Computed values

We ran DFT-HSE06 on As substituting for Si (site 5 of 5) in SnSi4 (space group I-4m2) (1 in 40) and found that its calculated widest gap near the Fermi level is 0.399 eV and its calculated gap between filled and empty levels is 0.000 eV.